First-principles data

wurtzite aluminum nitride, (0001) biaxial strain, ε = -1% | DFT-HSE06 | theoretical smallest direct gap: 5.704 eV [measured: unstrained AlN (wurtzite, P63mc): band gap 6.0 eV (300 K)]
tetragonal LaC2 (I4/mmm), -1% uniaxial strain along [110] | DFT-PBEsol | theoretical band gap: 0.00 eV [measured: unstrained LaC2 (tI6 (CaC2 type), I4/mmm): band gap 0 eV (a metal, no gap)]
AlAg (R-3m) | DFT-PBE | density of states within about 0.2 eV of the Fermi level: 0.333 states/eV per atom | mean Fermi velocity: 9.798 10⁵ m/s
HfPdSi (F-43m) | DFT-PBEsol | elastic constant C44: 83.57 GPa | Poisson's ratio (Hill average): 0.322 | longitudinal speed of sound in a polycrystal: 5.061 km/s | transverse speed of sound in a polycrystal: 2.596 km/s | elastic Debye temperature: 330.4 K